DFT results

the study of a defect (r2SCAN, against HSE06's band edges) run on Be7C2N2 (Fd-3m), interstitial H finished: formation energy of the defect with the Fermi level at mid-gap, under growth conditions that favour it = 2.25 eV
r2SCAN meta-GGA run on LiCuAl2O4 (P-3m1) finished: atomic volume = 9 Å3/atom
r2SCAN meta-GGA run on zinc aluminum sulfide Zn2Al2S5 (I-4m2, no. 119) finished: atomic volume = 21 Å3/atom
r2SCAN+U run on CaVO2 (R-3m), (10-14) surface finished: γ_surf = 1.0 J m⁻²